Calculated properties

Calculations on C18H28F6O6Zn (space group P-1) with r2SCAN+rVV10 yield an effective electron mass at 13° to the a* axis of 16 m_0 and a m$_{e}$* at 12° from [01−1] of 37 m_0.
With r2SCAN+rVV10, we obtain for monoclinic Si$_{2}$O$_{3}$(OH)$_{2}$ (space group C2, #5) an effective electron mass at 3° to the a* axis of 0.53 m_0, an effective mass of electrons along the crystallographic b axis of 0.54 m_0 and an electron effective mass at 3° from the c axis of 0.55 m_0.
With r²SCAN, we obtain for hexagonal Cs$_{2}$TiGe$_{3}$O$_{9}$ (space group P6$_{3}$/m, #176) an electron eff. mass (ab plane) of 8.4 m_0 and an electron effective mass along the c axis of 0.75 m_0.
With r2SCAN+rVV10, we obtain for Y4N2Te3 (space group Pnna) a m$_{e}$* along a of 0.85 m_0, an electron effective mass along the c axis of 1.6 m_0 and an effective mass of electrons along the crystallographic b axis of 2.1 m_0.
With r2SCAN+U, we obtain for orthorhombic CaFeO(AsO$_{4}$) (space group P2$_{1}$2$_{1}$2$_{1}$, #19) an electron effective mass along the c axis of 44 m_0.
Calculations on trigonal KAgIrF$_{6}$ (space group P312, #149) with r²SCAN yield an electron eff. mass (ab plane) of 6.2 m_0.
With r²SCAN, we obtain for tetragonal KTl$_{2}$Zn$_{2}$F$_{7}$ (space group I4/mmm, #139) an electron eff. mass (ab plane) of 0.50 m_0 and an electron effective mass along the c axis of 31 m_0.
Calculations on monoclinic Rb$_{2}$CdThS$_{4}$ (space group P2/m, #10) with r2SCAN+rVV10 yield an effective mass of electrons along the crystallographic b axis of 0.56 m_0, a conduction-band effective mass along the [101] axis of 0.61 m_0 and a m$_{e}$* at 8° from [10−1] of 4.1 m_0.
Calculations on Y2TiMoO8 (space group I-4) with r²SCAN yield an electron eff. mass (ab plane) of 2.5 m_0.
Calculations on triclinic CuP$_{10}$ (space group P-1, #2) with r2SCAN+rVV10 yield a m$_{e}$* at 3° from [01−1] of 0.40 m_0, a m$_{e}$* at 10° from [1−1−1] of 0.64 m_0 and an electron effective mass at 4° from the a axis of 1.2 m_0.
Calculations on Ag3SbBr2Cl6 (space group C2/m) with r2SCAN+rVV10 yield an effective mass of electrons along the crystallographic b axis of 1.3 m_0, an electron effective mass at 15° from c* of 1.8 m_0 and an electron effective mass at 15° from the a axis of 7.0 m_0.
With r²SCAN, we obtain for triclinic KAu(SO$_{4}$)$_{2}$ (space group P-1, #2) an electron effective mass at 31° from the a axis of 6.7 m_0 and a m$_{e}$* at 6° from [11−1] of 22 m_0.